ZrV3Co4Ge4 (Pm, monoclinic) / DFT (PBEsol) / mean density of states in a window of roughly ±0.4 eV centred on EF: 0.874 states/eV per atom
SrFeRhAs2 (F222, orthorhombic), I-4m2 ordering / r2SCAN meta-GGA / mean density of states in a window of roughly ±0.4 eV centred on EF: 0.462 states/eV per atom
C4N5S3 (P-1, triclinic), P = 4.5 GPa / DFT-LDA / mean density of states in a window of roughly ±0.4 eV centred on EF: 0.147 states/eV per atom
SrSe2 (Pnma, orthorhombic) / DFT-LDA (remark: doubtful: the k-mesh, or the interpolation on it, may be too coarse) / mean density of states in a window of roughly ±0.4 eV centred on EF: 0.057 states/eV per atom
La4ZnCd2HgSi4 (C2, monoclinic) / r2SCAN meta-GGA / mean density of states in a window of roughly ±0.4 eV centred on EF: 0.545 states/eV per atom
Ni2CuAuSe8 (C2/m, monoclinic) / optPBE-vdW / mean density of states in a window of roughly ±0.4 eV centred on EF: 0.481 states/eV per atom
CuAlF6 (P3, trigonal) / optPBE-vdW / mean density of states in a window of roughly ±0.4 eV centred on EF: 0.201 states/eV per atom / electron spin polarization in an energy window around EF: -6.18 % / largest local spin magnetic moment μ_spin: 1.119 Bohr magnetons
V4GaS8 (F-43m), -1.5% biaxial strain in the (001) plane / LAK / mean density of states in a window of roughly ±0.4 eV centred on EF: 0.643 states/eV per atom